Computed values

r2SCAN+rVV10 run on Zr2Rh2BiSb in No. 160, (11-20) surface plane, 9.0 Å thin film finished: electron affinity = 3.84 eV
revPBE+D3(BJ) run on SnSSe in No. 11, 2D sheet, 1L finished: electron affinity = 5.05 eV
DFT (LDA) run on MgSn3O4 in No. 107, 2D sheet, 1L (remark: doubtful) finished: electron affinity = 3.03 eV
hybrid DFT (HSE06) run on aluminium antimonide in No. 216, (110) surface plane, 8.7 Å thin film finished: electron affinity = 3.98 eV; vs experiment: electron affinity = 3.65 eV (single crystal, (110) face, photoelectric threshold minus gap)
RPBE+D3 run on Sb2O2BrI in No. 99, 2D sheet, 2L (remark: doubtful) finished: electron affinity = 6.13 eV
PBE+D3(BJ) run on Sn4S7Se in No. 6, 2D sheet, 1L (remark: doubtful) finished: electron affinity = 5.25 eV
DFT-PBE run on trimagnesium diphosphide in No. 164, (11-20) surface plane, 12.4 Å thin film finished: electron affinity = 3.33 eV
PBEsol+D3 run on antimony(III) sulfide in No. 12, 2D sheet, 1L finished: electron affinity = 4.71 eV
DFT (LDA) run on PbHgSe2 in R3m, sheet, 1 layer (remark: doubtful) finished: electron affinity = 5.01 eV
DFT-PBE run on calcium carbodiimide in No. 166, (11-20) surface plane, 9.3 Å thin film finished: electron affinity = 1.59 eV
PBE0@PBE run on tin(IV) selenide, 2D sheet finished: electron affinity = 4.80 eV
DFT (LDA) run on t-zirconium oxide, (100) surface plane, 3.6 Å thin film finished: electron affinity = 2.78 eV; vs experiment: ZrO2 (phase not stated): electron affinity = 2.07 eV
PBE+D4 run on antifluorite rubidium sulphide, (111) surface plane, 9.0 Å thin film finished: electron affinity = 1.05 eV
DFT-PBE run on In3P2As in Imm2, (100) surface, 6.3 Å film finished: electron affinity = 4.34 eV
PBE0@PBE run on Bi2Te2Se in No. 166, 2D sheet, 2L finished: electron affinity = 4.26 eV
DFT (LDA) run on SnSb2Te4 in R-3m, sheet, 1 layer finished: electron affinity = 4.44 eV